Calculated properties

hydroxylated hexagonal La2O3(0001), with 10.0 OH per nm², Cl atom (bonded to Mo, and to La of the surface; accepting 2 H bonds from O) of intact adsorbed MoO2Cl2, coverage 0.83 per nm² by HSE06 ΔSCF on r²SCAN+rVV10 geometries (remark: not checked against measurements; one of several forms of this termination; the surface is metastable, as it has a lower form; partly dissociated, with a bond stretched by over 18%; a bond of the surface opens; a little less sure, as it converged slowly) -> chemical shift ΔE_b of the chlorine 2p3/2 binding energy relative to chlorine bonded to molybdenum in MoO2Cl2 vapour -4.68 eV
InAs(001)-β2(2×4), clean, reaction Ga(CH3)3(g) → Ga(CH3)2* + CH3* (dissociative adsorption; Ga(CH3)2 goes to the As atom and CH3 to the In atom) at a threefold atom at the trench's edge and the dimer atom that it bears (bare In and bare As), cell cross-section 2.96 nm² parallel to the surface by transition-state theory on HSE06-D3(BJ)//r²SCAN+rVV10 (remark: r2SCAN+rVV10 missed its lab check on barriers) -> log₁₀ of the rate of crossing the barrier from the gas, per free site, in s⁻¹, at p = 1 Torr and T = 700 °C 4.0